First-principles data

r2SCAN + spin-orbit coupling run on Rh2O3 (Pbcn), electrons (remark: The undoped crystal's own electrons and holes change the coefficient by 10 μV/K or more up to 10¹⁹ per cm³ at 900 K, and the second set's often at heavier doping and lower temperature too. Those values hang on the gap, and on giving electrons and holes the same relaxation time. r2SCAN usually makes a gap too narrow. HSE06 gives these bands a gap of 2.53 eV) finished: highest power factor over relaxation time (300 K) = 13 ×10¹⁰ W/(m K² s), highest power factor over relaxation time (600 K) = 34 ×10¹⁰ W/(m K² s), highest power factor over relaxation time (900 K) = 51 ×10¹⁰ W/(m K² s)
r²SCAN run on Ba5Nb4O15 (P-3m1) finished: band edge's slope at 300 K (valence edge at a fixed lattice) = 0.32 meV/K, band edge's zero point shift (valence edge at a fixed lattice) = 296 meV, band edge's shift at 300 K (valence edge at a fixed lattice) = 346 meV